{"formula": "methylated amorphous SiO2 with 2.8 Si-CH3/nm² and 1.4 OH/nm² (model of SiOCH)", "case": "reaction O-H* + Ge2H6 → O-GeH3* + GeH4, slab cell with a surface area of 1.45 nm²", "xc": "r²SCAN+rVV10", "remark": "one patch of a glass that a learned potential made; the slab may have a lower form", "d_TS(H–Ge) of the bond formed in the reaction [angstrom]": 2.09, "d_TS(Ge–O) of the bond formed in the reaction [angstrom]": 2.05, "O–H separation at the saddle point for the bond that breaks [angstrom]": 1.05, "Ge-Ge distance at the transition state, for a bond that the reaction breaks [angstrom]": 2.94, "lower bound on ν_imag of the transition state [cm^-1]": 306}
{"formula": "Ge(001)-2x1:Cl", "case": "reaction GeH4(g) + Cl* → H* + GeH3Cl(g) (exchange with a surface group; the two bonds swap partners) at a surface Ge atom, lateral cell area of 2.56 nm²", "xc": "r²SCAN+rVV10", "d(H–Ge) at the TS (bond formed) [angstrom]": 1.64, "d(Ge–Cl) at the TS (bond formed) [angstrom]": 2.70, "transition-state interatomic distance of the H–Ge bond broken in the reaction [angstrom]": 1.81, "transition-state interatomic distance of the Ge–Cl bond broken in the reaction [angstrom]": 2.84, "lower bound on the magnitude of the imaginary frequency at the transition state [cm^-1]": 198}